Compound & Case & Functional & Mg-Br distance [Å] & Mg-N distance [Å] & Br-Mg-N angle [degrees] \\
\hline
gaseous MgBr(NH2) & name: amidobromomagnesium & ωB97X-D3(BJ) & 2.326 & 1.878 & 180 \\